Calculated properties

Compound; Method; Remark; Result
melt-quenched amorphous Si0.53Al0.19Ba0.18Ca0.1O1.22N0.27; r²SCAN+rVV10; a learned potential made the glass; "density 3.367 g/cm3; E 77.6 GPa; mean cation coordination number 4.88; average nearest-neighbor bond length 2.121 Å; formation energy -2.79 eV per atom"
amorphous Sb19Ge14S47Te20; r²SCAN with HSE06's shift; "a learned potential made the glass; this method failed a lab check: Tauc gap, between like materials"; calculated optical band gap (Tauc) 1.38 eV
amorphous Ge20Te32S24Se24; r²SCAN+rVV10; a learned potential made the glass; "density 4.311 g/cm3; E 17.0 GPa; mean coordination 2.45; average nearest-neighbor bond length 2.440 Å; formation energy -0.103 eV per atom"
melt-quenched amorphous Ge30Se70; r²SCAN with HSE06's shift; a learned potential made the glass; refractive index n at λ = 1550 nm 2.399
amorphous Si79Zr21 oxide; DFT (r2SCAN); a learned potential made the glass; static k value 5.46
melt-quenched amorphous HfO2-Ta2O5-Lu2O3 (molar ratio 65.8:21.5:12.8); r²SCAN+rVV10; a learned potential made the glass; "density 8.839 g/cm3; E 121 GPa; mean cation coordination number 6.24; average nearest-neighbor bond length 2.094 Å; formation energy -3.51 eV per atom"
melt-quenched amorphous Si36Se33As22Ga9; r²SCAN with HSE06's shift; "a learned potential made the glass; this method failed a lab check: Tauc gap, between like materials"; calculated optical band gap (Tauc) 1.53 eV
melt-quenched amorphous Si0.4C0.1N0.5 (mass density 3.084 g cm⁻³); r²SCAN with HSE06's shift; "a learned potential made the glass; this method failed a lab check: refractive index"; refractive index n at λ = 633 nm 2.145
melt-quenched amorphous Si0.52H0.48 (mass density 2.115 g cm⁻³); r²SCAN with HSE06's shift; "a learned potential made the glass; this method failed a lab check: refractive index"; refractive index n at λ = 633 nm 3.212
melt-quenched amorphous C90B5N5 (mass density 3.338 g cm⁻³); r²SCAN+rVV10; a learned potential made the glass; "E 840 GPa; mean coordination 3.86; average nearest-neighbor bond length 1.530 Å; formation energy 0.556 eV per atom; pressure 16 GPa"
melt-quenched amorphous As50Te39Se11; r²SCAN+rVV10; a learned potential made the glass; "density 5.114 g/cm3; E 18.9 GPa; mean coordination 2.51; average nearest-neighbor bond length 2.579 Å; formation energy 0.0880 eV per atom"
melt-quenched amorphous S59As27Si14; hybrid DFT (HSE06); a learned potential made the glass; calculated bandgap energy with band tails omitted 2.89 eV
amorphous Al60Si40 oxynitride with 50% N; r²SCAN with HSE06's shift; a learned potential made the glass; "calculated optical band gap (Tauc) 5.11 eV; refractive index n at λ = 633 nm 1.846"
amorphous H46B35C14Si5 at 1.789 g/cm³; r²SCAN with HSE06's shift; "a learned potential made the glass; this method failed a lab check: refractive index"; refractive index n at λ = 633 nm 2.509
melt-quenched amorphous Te56Sb26Si18; r²SCAN with HSE06's shift; a learned potential made the glass; refractive index n at λ = 1550 nm 3.819
melt-quenched amorphous BaO-PbO-TeO2 (molar ratio 25:25:50); r²SCAN with HSE06's shift; a learned potential made the glass; "calculated optical band gap (Tauc) 3.67 eV; refractive index n at λ = 633 nm 2.032"
amorphous Hf72Ti18La10 oxide; DFT (r2SCAN); a learned potential made the glass; static k value 20.5
amorphous Si oxynitride with 82% N; DFT (r2SCAN); a learned potential made the glass; static k value 7.82
amorphous Si77Sr14Mg9 oxide; DFT (r2SCAN); a learned potential made the glass; static k value 5.54
melt-quenched amorphous ZnO-GeO2 (molar ratio 72:28); DFT (r2SCAN); a learned potential made the glass; static k value 10.9
amorphous La50Ti42Zr8 oxide; r²SCAN with HSE06's shift; a learned potential made the glass; "calculated optical band gap (Tauc) 4.58 eV; refractive index n at λ = 633 nm 2.151"
melt-quenched amorphous B50N50 (mass density 2.152 g cm⁻³); DFT (r2SCAN); a learned potential made the glass; static k value 5.76
melt-quenched amorphous TiO2-GeO2-Al2O3 (molar ratio 53.6:37.2:9.3); DFT (r2SCAN); a learned potential made the glass; static k value 14.9
melt-quenched amorphous Se45S30Ge16Sb9; DFT (r2SCAN); a learned potential made the glass; static k value 8.69
melt-quenched amorphous SiO2-K2O-Na2O (molar ratio 75.8:18.6:5.6); r²SCAN with HSE06's shift; a learned potential made the glass; "calculated optical band gap (Tauc) 5.72 eV; refractive index n at λ = 633 nm 1.476"
melt-quenched amorphous As20S30Se50; r²SCAN with HSE06's shift; "a learned potential made the glass; this method failed a lab check: Tauc gap, between like materials"; calculated optical band gap (Tauc) 1.70 eV
melt-quenched amorphous B0.62Al0.3Y0.08ON0.33; r²SCAN+rVV10; a learned potential made the glass; "density 2.658 g/cm3; E 87.0 GPa; mean cation coordination number 3.69; average nearest-neighbor bond length 1.683 Å; formation energy -2.38 eV per atom"
a-Mo72B28; DFT (r2SCAN); a learned potential made the glass; "density 9.061 g/cm3; mean coordination 12.1; average nearest-neighbor bond length 2.673 Å; formation energy 0.0125 eV per atom"
melt-quenched amorphous Te50Ge35Sb15; r²SCAN with HSE06's shift; "a learned potential made the glass; this method failed a lab check: Tauc gap, between like materials"; calculated optical band gap (Tauc) 0.470 eV
melt-quenched amorphous SiO2-SrO-K2O (molar ratio 68.5:22.8:8.7); r²SCAN with HSE06's shift; a learned potential made the glass; "calculated optical band gap (Tauc) 6.15 eV; refractive index n at λ = 633 nm 1.554"
amorphous Ge50Sb15Sn5Te30; r²SCAN with HSE06's shift; a learned potential made the glass; refractive index n at λ = 1550 nm 5.081
a-Co72Fe15Hf7B6; DFT (r2SCAN); a learned potential made the glass; "density 9.286 g/cm3; mean coordination 12.4; average nearest-neighbor bond length 2.535 Å; formation energy 0.0102 eV per atom"